Within DFT (LDA), a neutral Ge-on-Te antisite (next to 3 Sc) in ScGe2SbTe5 [P3m1] (36-atom cell, from the pure elements) (remark: doubtful: it includes the strain energy of another functional's geometry) is found to have a formation energy of 3.1 eV.
Co substituting for Rh (next to 6 Al and 3 Th) in ThRhAl [P31m] (1 in 9) was studied in r²SCAN+SOC, where its density of states within about 0.4 eV of the Fermi level equals 0.605 states/eV per atom.
Neutral Va_P (site 3 of 3) in tetragonal In3GaAl2P6 [P-4m2] (24-atom cell, from the pure elements) was studied in r²SCAN+D3(BJ) (remark: doubtful: it includes the strain energy of another functional's geometry), where its formation energy equals 3.3 eV.
Within DFT-PBE, a 2D form of trigonal PtS2 [P-3m1] (3 layers) is found to have an ionization energy of 5.2 eV.
A neutral Ge vacancy (site 4 of 7) in SiGe7 [P3m1] (32-atom cell, Ge-rich) was studied in DFT-PBEsol (remark: doubtful), where its formation energy equals 2.1 eV.
Within PW91, the (010) surface of monoclinic MgBe3O4 [Cm] (4.3 Å film) is found to have an ionization energy of 5.7 eV.
The (100) surface of orthorhombic ZrCoH3 [Cmcm] (7.1 Å film) was studied in DFT-PBE, where its work function equals 3.7 eV.
Within DFT-r2SCAN, LaY2LuO6 [P3m1] (remark: doubtful: it includes the strain energy of another functional's geometry) is found to have a formation energy of -3.7 eV/atom.
Te_S (site 1 of 2) in trigonal Ga2SeS [P3m1] (1 in 8) was studied in PBE+D3(BJ), where its lattice constant a equals 3.723 Å, its lattice constant c equals 15.81 Å, its mean distance from the doped site to its 3 nearest neighbours equals 2.625 Å and its change in volume per atom equals 2.679 %.
Neutral Ta_i in hexagonal TaNbW2Se8 [P-6m2] (36-atom cell) was studied in DFT (LDA), where its density of states within about 0.4 eV of the Fermi level equals 0.394 states/eV per atom.
Within PET-MAD-S 1.6 (machine-learned potential), the (11-20) surface of trigonal In2AlPSb2 [P3m1] (8.7 Å film) is found to have a surface energy of 0.4 J/m2.
A 2D form of monoclinic SnSSe [P2_1/m] (2 layers) was studied in PBE+D3(BJ), where its electron affinity equals 5.2 eV.